non-crystalline SiO2 with 4.1 surface OH groups per square nanometer, bis(ethylcyclopentadienyl)ruthenium adsorbed on a full inhibitor layer of methanesulfonic acid (bound by MeSO3H + OH* → CH3SO3* + H2O; 3.4 per nm²), less one molecule per cell,, supercell area 1.45 nm², p_gas = 10 Pa by transition-state theory on HSE06-D3(BJ)//r2SCAN+rVV10 (remark: not checked against measurements; one patch of a glass that a learned potential made; the slab has a lower form; with estimated vibrations) -> base-10 logarithm of the equilibrium fractional coverage of the intact adsorbate at 250 °C, without reactions -6.0
bare W(110), bis(cyclopentadienyl)dimethylhafnium adsorbed on a full inhibitor layer of aniline (bound by aniline → C6H6N* + ½ H2; 2.0 per nm²), 1.48 nm² cell, gas at 10 Pa by transition-state theory on rev-vdW-DF2//r2SCAN+rVV10 (remark: not checked against measurements; with estimated vibrations) -> base-10 logarithm of the equilibrium fractional coverage of the intact adsorbate at 250 °C, without reactions -6.8
amorphous Si3N4 with 4.3 NH2 and 4.3 NH per nm², trichloro(cyclopentadienyl)hafnium adsorbed on a full inhibitor layer of acetylacetone (enol) (bound by Hacac + NH2* → C5H7O2* + NH3; 3.4 per nm²), 1.16 nm² cell, gas at 10 Pa by transition-state theory on ωB97M-V//r2SCAN+rVV10 (remark: not checked against measurements; one patch of a glass that a learned potential made; the slab has a lower form; with estimated vibrations) -> base-10 logarithm of the equilibrium fractional coverage of the intact adsorbate at 250 °C, without reactions -5.5
clean (0001) surface of ruthenium, bis(ethylcyclopentadienyl)ruthenium adsorbed on a full inhibitor layer of hexafluoroacetylacetone (enol) (bound by Hhfac → C5HO2F6* + ½ H2; 2.5 per nm²), supercell area 1.57 nm², p_gas = 10 Pa by transition-state theory on optB88-vdW//r2SCAN+rVV10 (remark: not checked against measurements; with estimated vibrations) -> base-10 logarithm of the equilibrium fractional coverage of the intact adsorbate at 250 °C, without reactions -6.4